Simulation summary

Q: What does r²SCAN+rVV10 give for the reaction MoCl5 → MoCl4* + Cl* at a full inhibitor layer of ethanol (bound by EtOH → C2H5O* + H*; 5.1 per nm²) on pristine C54-TiSi₂(001) (cell footprint 1.57 nm²) (remark: the inhibitors move aside, over an unknown barrier; the slab has a lower form)?
A: The Bader charge of the reacting Ti atom at the transition state is 1.49 e, the Bader charge of the reacting Si atom at the transition state is -0.47 e, the Bader charge of the reacting Mo atom at the transition state is 1.26 e and the Bader charge of the reacting Cl atom at the transition state is -0.59 e.

Q: What does r²SCAN+rVV10 give for the reaction MoOCl4 → MoOCl3* + Cl* at a full inhibitor layer of 3-hexyne (bound by hexyne → C6H9* + ½ H2; 2.8 per nm²), less one molecule per cell, on clean TiN(100) surface (cell footprint 1.78 nm²) (remark: its electronic state is in doubt)?
A: The Bader charge of the reacting Ti atom at the transition state is 1.78 e, the Bader charge of the reacting Mo atom at the transition state is 1.50 e and the Bader charge of the reacting Cl atom at the transition state is -0.68 e.

Q: What does r²SCAN+rVV10 give for the reaction HfCp(NMe2)3 → Hf(C5H5)(NMe2)2* + NMe2* (HfCp(NMe2)3 = (cyclopentadienyl)tris(dimethylamido)hafnium) on clean TiC(100) surface (cell footprint 1.21 nm²) (remark: crowded by its periodic images; the saddle covers only part of the step; the saddle may be that of another motion)?
A: The Bader charge of the reacting Ti atom at the transition state is 1.84 e, the Bader charge of the reacting C atom at the transition state is -1.98 e, the Bader charge of the reacting Hf atom at the transition state is 2.23 e and the Bader charge of the reacting N atom at the transition state is -1.02 e.

Task: estimate the r²SCAN+rVV10 result for the reaction O-H* + TiCl4 → O-TiCl3* + HCl at a full inhibitor layer of acetylacetone (enol) (bound by Hacac + OH* → C5H7O2* + H2O; 2.0 per nm²), less one molecule per cell, on amorphous TiO₂ with 4.1 OH/nm² (cell footprint 1.46 nm²) (remark: one patch of a glass that a learned potential made).
Answer: Bader charge of the reacting Ti atom at the transition state 2.12 e and Bader charge of the reacting Cl atom at the transition state -0.58 e